DFT results

crystal; symmetry; method; remark; formation enthalpy [eV per atom]; measured
tetragonal Pb3ZrPtS7; I4mm; GGA-PBEsol; -; -0.53; -
tetragonal Pb2SbNbO6; P4/mmm; WC; -; -1.69; -
tetragonal SmCr4Ge2; I4/mcm; GGA-PBE; -; -0.08; -
hexagonal LaYRh6Ga4; P6/mmm; GGA-PBE; -; -0.78; -
monoclinic MnFeV4O12; C2; PBE+U; -; -2.27; -
monoclinic SiGe2N4; P2_1/m; DFT-LDA; -; -0.81; -
cubic YF3; Fm-3m; WC; -; -4.04; YF3 (Pnma): formation enthalpy = -1770.8 kJ/mol
tetragonal Au2Cu2SnSb; I4mm; GGA-PBE; doubtful: it includes the strain energy of another functional's geometry; -0.04; -
Ag5In3Sn4; Pmm2; PET-OMat-S (machine-learned potential); -; 0.03; -
HfMoN2; Imm2; GGA-PBE; -; -0.92; -
trigonal K2Cd2PSb; P3m1; PW91; doubtful: it includes the strain energy of another functional's geometry; -0.31; -
orthorhombic ZrNbMo2Si4; Pmmm; GGA-PBE; doubtful: it includes the strain energy of another functional's geometry; -0.22; -
tetragonal Hf3ZrO8; I-42m; GGA-PBE; -; -3.42; -
Sc2GaAlO6; R3; MACE-MPA-0 (machine-learned potential); -; -3.09; -
monoclinic MgSn3O4; Pm; GGA-PBEsol; -; -1.55; -
rhombohedral ZnAuScO4; R3m; GGA-PBE; doubtful: it includes the strain energy of another functional's geometry; -1.49; -
orthorhombic Hf2TiNbN4; Pmmm; LAK; doubtful: it includes the strain energy of another functional's geometry; -1.61; -
TiNbRu4Al2; P4/mmm; r²SCAN; -; -0.81; -
orthorhombic BaPbO3; Imma; GGA-PBE; -; -1.69; -
tetragonal CdSn3Cu2O6; P4mm; MACE-MPA-0 (machine-learned potential); doubtful: it includes the strain energy of another functional's geometry; -1.01; -
hexagonal BeNd3CrS7; P6_3; GGA-PBE; -; -1.89; -
trigonal Cr3NiPb4; P-3m1; SevenNet-l3i5 (machine-learned potential); -; 0.49; -
Sb4SeS; Pc; MACE-MPA-0 (machine-learned potential); -; -0.05; -
TiWRu2; P4/mmm; GGA-PBEsol; -; -0.26; -